Simulation summary

Crystal, Symmetry, Case, Method, Result
antifluorite Li2Te, Fm-3m, +1.5% uniaxial strain along [001], rSCAN, "energy relative to the unstrained cell 0.628 meV/atom; uniaxial stress, positive in tension 0.612 GPa"
ordered Sc0.5Al0.5N, R-3m, (10-10)-plane biaxial strain: -0.5%, MACE-MPA-0 (machine-learned potential), "energy relative to the unstrained cell 0.777 meV/atom; mean in-plane stress, positive in tension -2.522 GPa"
Mg4ZnCdO6, Pm, (001)-plane biaxial strain: -0.5%, r2SCAN, "energy relative to the unstrained cell 0.611 meV/atom; mean in-plane stress, positive in tension -1.889 GPa"
Cd2Zn2S3Se, P3m1, "under biaxial strain of +1.5% in the (0001) plane, other dimensions fixed", MACE-MPA-0 (machine-learned potential), "energy relative to the unstrained cell 3.884 meV/atom; mean in-plane stress, positive in tension 1.665 GPa"